Compound, Symmetry, System, Method, Remark, Result
InNbO4 (indium niobate), P2/c, "(010) slab, film thickness 11.6 Å", r2SCAN, -, conduction band minimum below the vacuum level 3.6 eV
Ga3AlAs2Sb2, Pm, "neutral Al_{Sb} (next to 4 Ga), cell size N_atoms = 32", r2SCAN, -, mean outward relaxation of the nearest neighbours around the defect -0.121 Å; maximum displacement of a host atom from its unrelaxed position 0.169 Å
Au2PdSn, I-4m2, "(100) slab, film thickness 4.1 Å", HSE06, doubtful, "near-Fermi-level density of states (DOS, window half-width ≈ 0.2 eV) 0.253 states/eV per atom"
NbPtGe, Pnma, "(010) surface, 9.8 Å film", PBEsol, -, work function Φ 4.6 eV
VMnFeAl, F-43m, "(110) surface, 8.0 Å film", r2SCAN, "doubtful: the cells may be in different spin or electronic states, so their differences needn't come from the stated change", E_surf 2.0 J m-2
WP2, Cmc21, "Bi substituting for W, 1 in 12", LDA, -, "near-Fermi-level density of states (DOS, window half-width ≈ 0.4 eV) 0.251 states/eV per atom"
TiSn3S6Se2, P3m1, "neutral Va_{Sn} (site 3 of 3), 36-atom supercell, referenced to the pure elements", LDA, doubtful: it includes the strain energy of another functional's geometry, formation enthalpy 4.2 eV
GeSiO4, Cmmm, "(010) surface, 15.3 Å film", TASK, -, ionization energy 8.0 eV
SrPuO4, R-3m, "P_{O} (4-fold site), substitution level 1/16", PBEsol, doubtful, "near-Fermi-level density of states (DOS, window half-width ≈ 0.4 eV) 0.668 states/eV per atom; spin polarization near EF 93.63 %"
Ge3Si, P3m1, "N_{Si} (site 1 of 4), substitution level 1/12", r2SCAN, -, ΔE_sub 2.3 eV
Ga8P7As, R3, "N_{P} (site 3 of 3), substitution level 1/14", HSE12s, -, calculated max. energy gap near EF 0.670 eV; calculated E_gap (HOMO-LUMO) 0.670 eV
InSbSe2, R-3m, "P substituting for Se, 1 in 14", LDA, doubtful: it includes the strain energy of another functional's geometry, ΔE_sub 0.7 eV
Ti6In2O, P-3m1, -, LDA, -, calculated bandgap 0.0 eV
Ta2ReS5Se, Cm, -, r2SCAN+D3(BJ), -, "near-Fermi-level density of states (DOS, window half-width ≈ 0.2 eV) 0.364 states/eV per atom"
Ta2N, P-31m, "Ba substituting for Ta, 1 in 18", PBEsol, -, ΔE_sub 5.7 eV
Na2TlBiI6, R3, "neutral I vacancy (site 1 of 2), 30-atom cell", PBEsol, doubtful, calculated max. energy gap near EF 1.072 eV
Na2CdMnCl6, R3, "neutral Va_{Na} (site 1 of 2), 30-atom supercell, referenced to the pure elements", BLYP, doubtful: it includes the strain energy of another functional's geometry, formation enthalpy 3.9 eV
Sr2IrNiO6, I4/m, -, r2SCAN+rVV10, -, magnetic moment per atom 0.5 Bohr magnetons per atom
Hf2TiNi4Si4, Immm, "Ag_{Ni}, substitution level 1/12", TM, -, "near-Fermi-level density of states (DOS, window half-width ≈ 0.4 eV) 0.435 states/eV per atom"
MoRu4Co, P-6m2, "(11-20) surface, 8.1 Å film", vdW-DF2, -, calculated bandgap 0.0 eV
YNiSiN, -, "(100) film, about 7 Å thick (on the ordered crystal's own axes), with Cu for the outermost Ni", PBEsol, -, work function Φ 3.8 eV
In8PAs7, R3m, -, BEEF-vdW, -, formation energy per atom -0.2 eV/atom
HfTi2Te4Se2, C2/c, -, MS-B86bl, -, "near-Fermi-level density of states (DOS, window half-width ≈ 0.4 eV) 0.391 states/eV per atom"
La4In2O, I4/mmm, -, vdW-DF-cx, doubtful: it includes the strain energy of another functional's geometry, formation energy per atom -1.1 eV/atom